## Hg4Mg2S5Se (Cm, No. 8)
DFT-r2SCAN results
harmonic mean of the directional hole effective masses: 0.374 m_0
ω_max(Γ) of the simulation cell: 347.1 1/cm
enthalpy of mixing ΔH_mix from the Cmc21 end members MgHg2S3 and MgHg2Se3: 7.608 meV per atom

## As2Ca2CsRb (P4mm, No. 99)
TASK results
harmonic mean of the directional hole effective masses: 1.234 m_0

## Cs2F6K3Li (C2, No. 5)
r2SCAN+D4 results
remark: doubtful
harmonic mean of the directional hole effective masses: 3.389 m_0

## CdPb2S3 (P-3m1, No. 164)
DFT-PBEsol results
harmonic mean of the directional hole effective masses: 0.436 m_0
Voigt–Reuss–Hill shear modulus: 26.50 GPa
Hill Young's modulus EH: 70.30 GPa
C11: 98.96 GPa
C12: 51.32 GPa

## rubidium hexachlorotellurate (Rb2TeCl6) (I4/m, No. 87)
r2SCAN+D3(BJ)-ATM results
remark: doubtful
harmonic mean of the directional hole effective masses: 2.014 m_0

## AuBr6Cs2Cu (I4/mmm, No. 139)
DFT-r2SCAN results
harmonic mean of the directional hole effective masses: 0.310 m_0

## Cu3AgBr4 (P-43m)
DFT-PBEsol results
harmonic mean of the directional hole effective masses: 0.367 m_0
Voigt–Reuss–Hill shear modulus: 7.77 GPa
Hill Young's modulus EH: 22.15 GPa
ω_max(Γ) of the simulation cell: 169.4 1/cm
enthalpy of mixing ΔH_mix from the F-43m end members CuBr and AgBr: 8.464 meV per atom
isotropic Poisson ratio (VRH): 0.425

## BeS3Zn2 (Imm2, No. 44)
DFT-r2SCAN results
harmonic mean of the directional hole effective masses: 0.482 m_0

## SrSnF6 (R-3)
r2SCAN+SOC results
remark: doubtful
harmonic mean of the directional hole effective masses: 6.610 m_0

## CdKNaTe2 (I-4m2, No. 119)
WC results
harmonic mean of the directional hole effective masses: 0.259 m_0
Voigt–Reuss–Hill shear modulus: 4.76 GPa
Hill Young's modulus EH: 13.21 GPa
C11: 39.29 GPa
C12: 9.22 GPa

## CdO5Zn4 (R3m, No. 160)
r2SCAN+D4 results
harmonic mean of the directional hole effective masses: 0.517 m_0

## Ca4KSb3 (P4/mmm, No. 123)
DFT-r2SCAN results
harmonic mean of the directional hole effective masses: 0.339 m_0

## Ba2Ag2O3 (C2/m)
r2SCAN+D4 results
remark: doubtful
harmonic mean of the directional hole effective masses: 1.855 m_0

## palladium diarsenide (PdAs2) (C2/c, No. 15)
DFT-r2SCAN results
harmonic mean of the directional hole effective masses: 0.242 m_0

## H3Na2Rb (Immm, No. 71)
DFT (LDA) results
remark: doubtful
harmonic mean of the directional hole effective masses: 1.478 m_0

## O8Sb2SnSr (C2/m, No. 12)
DFT-r2SCAN results
remark: doubtful: two programs disagree under PBEsol
harmonic mean of the directional hole effective masses: 2.582 m_0